First-principles data

WC run on TaNbN2 (space group P-6m2), +1.2% uniaxial strain along [1-100] finished: calculated band gap Eg = 0.0 eV
PBE+U run on double perovskite strontium nickel tungstate (space group I4/m) finished: net spin moment = 0.0 Bohr magnetons per atom